DFT results

Hf$_{3}$Si$_{2}$ [P4/mbm], substitutional Na on the Hf site (6-fold site), site fraction 1/18 | r²SCAN | lattice parameter along the a axis 6.993 Å | length of lattice vector c 3.691 Å | ⟨d⟩ from the doped site to its 6 NNs 2.833 Å | change in cell volume per atom 0.940 %
Cu2NiAsS4 [I-42m], Cd substituting for Ni, 1 in 4 | PBEsol | lattice parameter along the a axis 5.288 Å | length of lattice vector c 10.32 Å | ⟨d⟩ from the doped site to its 4 NNs 2.501 Å | change in cell volume per atom 3.475 %
SrBPO$_{5}$ [P3$_{1}$] | r²SCAN | lattice parameter along the a axis 6.863 Å | length of lattice vector c 6.823 Å
FeIr$_{2}$ [C2/m] | r²SCAN (remark: not the ground state) | lattice parameter along the a axis 9.850 Å | b-axis lattice constant 2.707 Å | length of lattice vector c 6.376 Å | ρ 17.84 g/cm^3 | average nearest-neighbor distance 2.646 Å | lattice angle β of the conventional cell 105.4 deg